First-principles data

NaBiTi$_{2}$O$_{6}$ (NBT) in P1 by r2SCAN => calculated band gap E$_{g}$ 3.00 eV; vs measured: Na0.5Bi0.5TiO3 (alloy, R3c): optical gap 3.03 eV (ceramic, direct-gap Tauc plot, UV-visible Tauc plot)
RaPdO$_{2}$ in Cmcm by r2SCAN => heat of formation -1.71 eV per atom
Li$_{2}$CN$_{2}$ (lithium carbodiimide) in I4/mmm by HSE06 => heat of formation -0.69 eV per atom
B2 YIr in Pm-3m by r2SCAN (remark: the magnetic order is undecided) => maximum local moment m$_{max}$ 0.22 μ_B, μ_0M_s 0.00 T, magnitude of the spin polarisation P at the Fermi energy 0.0 %, energy change from FM to the most stable non-FM ordering -3 meV per magnetic atom